Computed values

An interstitial chlorine atom in 3C-silicon carbide (charge +1, no free-carrier scattering, 1e20 defects/cm³) was studied in HSE06 (partly with r2SCAN force constants) + T-matrix and Boltzmann transport (remark: the same calculation in r2SCAN missed its lab check on dopants that give free carriers; the defect's scattering is probably a little low; from a small supercell, whose images affect the defect strongly), where its average phonon-defect scattering rate at 2 THz equals 0.23 ns⁻¹, its average phonon-defect scattering rate at 3 THz equals 1.9 ns⁻¹, its average phonon-defect scattering rate at 4 THz equals 33 ns⁻¹, its average phonon-defect scattering rate at 6 THz equals 72 ns⁻¹, its average phonon-defect scattering rate at 8 THz equals 140 ns⁻¹ and its average phonon-defect scattering rate at 12 THz equals 80 ns⁻¹.
An antimony dopant on a zinc site in wurtzite zinc oxide (charge +3, no free-carrier scattering, 1e20 defects/cm³) was studied in PBEsol (partly with r2SCAN force constants) + T-matrix and Boltzmann transport (remark: the same calculation in r2SCAN missed its lab check on dopants that give free carriers; the defect's scattering is probably a little low; the change in the bonds probably reaches beyond the atoms calculated; the longest shear waves are probably too slow), where its average phonon-defect scattering rate at 0.5 THz equals 0.70 ns⁻¹ and its average phonon-defect scattering rate at 1 THz equals 15 ns⁻¹.
Within PBEsol (partly with r2SCAN force constants) + T-matrix and Boltzmann transport, a copper dopant on a gallium site in β-gallium oxide (octahedral Ga site, neutral, 2 unpaired electrons, 1e20 defects/cm³) (remark: the same calculation in r2SCAN missed its lab check; leaves out scattering by the defect's spin or reorientation; the longest shear waves are probably too slow) is found to have an average phonon-defect scattering rate at 1 THz of 0.086 ns⁻¹.
A calcium dopant on a gallium site in zinc blende gallium arsenide (charge -1, no free-carrier scattering, 1e20 defects/cm³) was studied in r2SCAN + T-matrix and Boltzmann transport (remark: this method missed its lab check on dopants that give free carriers; the defect's scattering is probably a little low), where its average phonon-defect scattering rate at 0.5 THz equals 0.21 ns⁻¹, its average phonon-defect scattering rate at 1 THz equals 7.6 ns⁻¹, its average phonon-defect scattering rate at 1.5 THz equals 190 ns⁻¹, its average phonon-defect scattering rate at 2 THz equals 100 ns⁻¹, its average phonon-defect scattering rate at 3 THz equals 56 ns⁻¹ and its average phonon-defect scattering rate at 4 THz equals 5.2 ns⁻¹.
Within HSE06 (partly with r2SCAN force constants) + T-matrix and Boltzmann transport, an interstitial magnesium atom in cubic diamond (carbon) (charge +2, no free-carrier scattering, 1e20 defects/cm³) (remark: the same calculation in r2SCAN missed its lab check on dopants that give free carriers; from a small supercell, whose images affect the defect strongly) is found to have an average phonon-defect scattering rate at 4 THz of 0.99 ns⁻¹, an average phonon-defect scattering rate at 6 THz of 6.6 ns⁻¹, an average phonon-defect scattering rate at 8 THz of 34 ns⁻¹, an average phonon-defect scattering rate at 12 THz of 390 ns⁻¹, an average phonon-defect scattering rate at 16 THz of 150 ns⁻¹ and an average phonon-defect scattering rate at 24 THz of 250 ns⁻¹.
A potassium dopant on an aluminum site in w-aluminum nitride (charge -2, no free-carrier scattering, 1e20 defects/cm³) was studied in PBEsol (partly with r2SCAN force constants) + T-matrix and Boltzmann transport (remark: the same calculation in r2SCAN missed its lab check on dopants that give free carriers; the defect's scattering is probably a little low), where its average phonon-defect scattering rate at 2 THz equals 2.8 ns⁻¹, its average phonon-defect scattering rate at 3 THz equals 63 ns⁻¹, its average phonon-defect scattering rate at 4 THz equals 350 ns⁻¹, its average phonon-defect scattering rate at 6 THz equals 120 ns⁻¹, its average phonon-defect scattering rate at 8 THz equals 130 ns⁻¹ and its average phonon-defect scattering rate at 12 THz equals 130 ns⁻¹.
A selenium dopant on a germanium site in zinc blende Ge₀.₅Si₀.₅ (ordered model, charge +1, 1 unpaired electron, no free-carrier scattering, 1e20 defects/cm³) was studied in PBEsol (partly with r2SCAN force constants) + T-matrix and Boltzmann transport (remark: the same calculation in r2SCAN missed its lab check on dopants that give free carriers; leaves out scattering by the defect's spin or reorientation; from a small supercell, whose images affect the defect strongly; the real, disordered material conducts heat much less well), where its average phonon-defect scattering rate at 0.5 THz equals 0.054 ns⁻¹, its average phonon-defect scattering rate at 1 THz equals 1.0 ns⁻¹, its average phonon-defect scattering rate at 1.5 THz equals 7.3 ns⁻¹, its average phonon-defect scattering rate at 2 THz equals 52 ns⁻¹, its average phonon-defect scattering rate at 3 THz equals 41 ns⁻¹ and its average phonon-defect scattering rate at 4 THz equals 33 ns⁻¹.
An interstitial aluminum atom in diamond cubic silicon (charge +1, no free-carrier scattering, 1e20 defects/cm³) was studied in r2SCAN + T-matrix and Boltzmann transport (remark: this method missed its lab check on dopants that give free carriers), where its average phonon-defect scattering rate at 1 THz equals 0.044 ns⁻¹, its average phonon-defect scattering rate at 1.5 THz equals 0.27 ns⁻¹, its average phonon-defect scattering rate at 2 THz equals 1.2 ns⁻¹, its average phonon-defect scattering rate at 3 THz equals 24 ns⁻¹, its average phonon-defect scattering rate at 4 THz equals 77 ns⁻¹ and its average phonon-defect scattering rate at 6 THz equals 53 ns⁻¹.
The magnesium monovacancy (V_Mg) in cubic magnesium oxide (space group No. 225) (charge -2, no free-carrier scattering, 1e20 defects/cm³) was studied in PBEsol (partly with r2SCAN force constants) + T-matrix and Boltzmann transport (remark: the same calculation in r2SCAN missed its lab check on dopants that give free carriers; the defect's scattering is probably a little low; the change in the bonds probably reaches beyond the atoms calculated; a lower structure may have been missed; this charge state may not be the stable one), where its average phonon-defect scattering rate at 2 THz equals 0.48 ns⁻¹, its average phonon-defect scattering rate at 3 THz equals 2.3 ns⁻¹, its average phonon-defect scattering rate at 4 THz equals 7.7 ns⁻¹, its average phonon-defect scattering rate at 6 THz equals 60 ns⁻¹, its average phonon-defect scattering rate at 8 THz equals 130 ns⁻¹ and its average phonon-defect scattering rate at 12 THz equals 190 ns⁻¹.
A tin dopant on an indium site in ZB indium phosphide (charge +1, no free-carrier scattering, 1e20 defects/cm³) was studied in PBEsol (partly with r2SCAN force constants) + T-matrix and Boltzmann transport (remark: the same calculation in r2SCAN missed its lab check on dopants that give free carriers; the defect's scattering is probably a little low), where its average phonon-defect scattering rate at 0.5 THz equals 0.0045 ns⁻¹, its average phonon-defect scattering rate at 1 THz equals 0.096 ns⁻¹, its average phonon-defect scattering rate at 1.5 THz equals 2.3 ns⁻¹, its average phonon-defect scattering rate at 2 THz equals 18 ns⁻¹ and its average phonon-defect scattering rate at 3 THz equals 6.7 ns⁻¹.
Within PBEsol (partly with r2SCAN force constants) + T-matrix and Boltzmann transport, a sodium dopant on a boron site in c-boron nitride (charge -2, no free-carrier scattering, 1e20 defects/cm³) (remark: the same calculation in r2SCAN missed its lab check on dopants that give free carriers; the defect's scattering is probably a little low) is found to have an average phonon-defect scattering rate at 3 THz of 0.51 ns⁻¹, an average phonon-defect scattering rate at 4 THz of 2.1 ns⁻¹, an average phonon-defect scattering rate at 6 THz of 40 ns⁻¹, an average phonon-defect scattering rate at 8 THz of 510 ns⁻¹, an average phonon-defect scattering rate at 12 THz of 100 ns⁻¹ and an average phonon-defect scattering rate at 16 THz of 120 ns⁻¹.
Within r2SCAN + T-matrix and Boltzmann transport, Na on Ga's site in wurtzite GaN (space group P63mc) (charge -2, no free-carrier scattering, 1e20 defects/cm³) (remark: this method missed its lab check on dopants that give free carriers; the defect's scattering is probably a little low) is found to have an average phonon-defect scattering rate at 1 THz of 0.14 ns⁻¹, an average phonon-defect scattering rate at 1.5 THz of 0.67 ns⁻¹, an average phonon-defect scattering rate at 2 THz of 2.1 ns⁻¹, an average phonon-defect scattering rate at 3 THz of 11 ns⁻¹, an average phonon-defect scattering rate at 4 THz of 41 ns⁻¹ and an average phonon-defect scattering rate at 6 THz of 32 ns⁻¹.